Calculated properties

| crystal | case | method | remark | result |
|---|---|---|---|---|
| wurtzite Al0.75Sc0.25N in which Si replaces 4.17% of the cations and C replaces 4.17% of the anions | stress-free, one quasi-random Al34Sc12Si2C2N46 cell | DFT-LDA | - | longitudinal acoustic velocity along c (open circuit) 9.08 km/s |
| C at the coincidence interface of Cu(111) with β-Si3N4(0001) | most stable interstitial site, one solute atom per 0.50 nm², matched at 9:1 surface cells, rotated by 0°, Si3N4 strained by -0.3% and -0.3% | r2SCAN meta-GGA | not checked against measurements; an idealized interface, with no sites tried inside the Si3N4 | E_seg vs. interstitial solute in bulk Cu (E_seg < 0: segregation favored) -1.14 eV |
| amorphous In-Ga-Zn oxide (In:Ga:Zn = 1:3:2) | Zn atom (neighbours O at 1.96, 2.04, 2.13, 2.19 and 2.29 Å; nearest metal Zn at 2.77 Å; 4.29 Å from the defect) at interstitial H (charge 0; as H on metal; nearest metals Zn at 1.7 Å, Ga at 2.8 Å, Ga at 2.8 Å, Zn at 3.0 Å and Zn at 3.1 Å) | LAK on r2SCAN geometries | a learned potential made the glass; the structure isn't a minimum in HSE06; this form is never the stable one in HSE06 | spin-up minus spin-down s-electron count in the atomic PAW sphere 0.000 electrons; p-orbital spin population in the atom's PAW sphere 0.002 electrons; net spin of d character in the atom's projector augmented-wave sphere 0.007 electrons |
| Si(100)-(2×1) with two Cl atoms per dimer, one at each end | surface Si atom (bonded to Cl and 3 Si; 3.2 Å below the adsorbate-free surface's top heavy atom) beside intact adsorbed RuO4, coverage 0.85 per nm² | PBEsol ΔSCF on r2SCAN+rVV10 geometries | its lab check passed, but had no case like this; at best metastable, as a reacted form is lower; a bond of the surface opens | binding energy E_b of the silicon 2p3/2 level with respect to the vacuum level of the surface without adsorbates (calibrated to one measured line) 105.74 eV; Si 2p3/2 CLS relative to the substrate component 0.73 eV |